Simulation summary

## Heusler Ru2TiAl in Fm-3m
r2SCAN meta-GGA results
volume: 13.9 Å³ per atom

## Mn2AlC in P-3m1
r2SCAN meta-GGA results
formation energy: -0.08 eV per atom

## YHfNbO6 in P2/c
HSE06 hybrid DFT results
calculated band gap: 5.17 eV

## LaYTi2S6 in P21/m
HSE06 hybrid DFT results
calculated least direct gap: 1.99 eV

## InAlBr6 in R3
r2SCAN+rVV10 results
formation energy: -1.12 eV per atom

## Sr2CrGeO6 in Fm-3m
r2SCAN+U results
largest atomic moment: 1.68 μB
magnetisation: 0.00 T
lead of parallel spins over the best other order: -11.2 meV per magnetic atom

## ThC (thorium(IV) carbide) in P6_3/mmc, no. 194
r2SCAN meta-GGA results
density: 10.58 g/cm³
energy above competing phases: 115 meV/atom
cohesive energy: 7.08 eV/atom
states at Fermi level: 0.42 per eV per atom
expt.: ThC (Fm-3m): cohesive energy 1435 kJ/mol (heats of formation); ThC (NaCl type, Fm-3m): density 10.67 g/cm³ (X-ray density)

## Nb2CrBC2 in Cmcm, no. 63
r2SCAN meta-GGA results
largest atomic moment: 0.83 μB
magnetisation: 0.00 T
size of the spin polarisation at Fermi level: 0.00 %
lead of parallel spins over the best other order: -29 meV per magnetic atom

## NaTi2Ta4Bi2(001) surface in I4/mmm, no. 139
r2SCAN meta-GGA results
remark: on (001), next to Bi and Na
barrier to splitting gaseous H2 in r2SCAN: 1.62 eV
transition-state energy for splitting H2 in r2SCAN: 1.62 eV
energy of H2's fragments side by side in r2SCAN: 1.41 eV

## TaMo7Ge4Si12 in P4/mmm
r2SCAN meta-GGA results
formation energy: -0.36 eV per atom

## CuAl2PN4 in Pmn2_1, no. 31
r2SCAN+rVV10 results
calculated least direct gap: 2.89 eV

## BaGa2Se3S in Ama2, no. 40
r2SCAN meta-GGA results
density: 4.53 g/cm³
energy above competing phases: 2 meV/atom
cohesive energy: 3.92 eV/atom

## UPt7Hg2(100) surface in C2/m, no. 12
RPBE results
adsorption energy of H by RPBE: -0.07 eV
adsorption energy of S by RPBE: -0.30 eV
adsorption energy of H less that of S by RPBE: 0.23 eV

## Ir2TaAl in I4/mmm, no. 139
DFT-LDA results
bulk modulus: 288 GPa

## Cu2Ni4(TeO6)(TeO3)2(100) surface in P2_12_12, no. 18, on: cation
r2SCAN+U results
adsorption energy of H2O on a metal or metalloid ion: -1.03 eV
adsorption energy of NH3 on a metal or metalloid ion: -1.51 eV
adsorption energy of H2O on a metal or metalloid ion less that of NH3: 0.48 eV

## T2-MgAl2C2
r2SCAN+rVV10 results
formation energy: -0.20 eV per atom

## FeOF in Pnma
r2SCAN+U, with faces that a learned potential relaxed and DFT didn't results
formation energy of a 5 nm particle, from slabs that a learned potential relaxed and DFT didn't: -2.009 eV per atom

## Y7Co6Al5 in Pmn2_1, no. 31
r2SCAN meta-GGA results
largest atomic moment: 1.45 μB
magnetisation: 0.00 T
size of the spin polarisation at Fermi level: 0.00 %

## K4RuSb3F24 in Pmmm, no. 47
r2SCAN meta-GGA results
density: 3.41 g/cm³
energy above competing phases: 4 meV/atom
cohesive energy: 3.84 eV/atom

## Ba2MgHgP2F2 in P-4m2
r2SCAN+rVV10 results
net magnetic moment: 0.00 μB per atom

## PbMo2O8 in I-4, no. 82
r2SCAN+U results
density: 6.17 g/cm³
energy above competing phases: 164 meV/atom

## ZrGeTe in P4/nmm
r2SCAN+rVV10 results
density: 7.07 g/cm³
energy above competing phases: -59 meV/atom
cohesive energy: 5.10 eV/atom
states at Fermi level: 0.18 per eV per atom
expt.: density 7.66 g/cm³ (tetragonal, X-ray density)

## HgMnTe3O12 in P2, no. 3
r2SCAN+U results
calculated band gap: 1.87 eV

## Co3B (tricobalt boride) in Pnma, no. 62, (110) surface
r2SCAN meta-GGA results
work function: 4.96 eV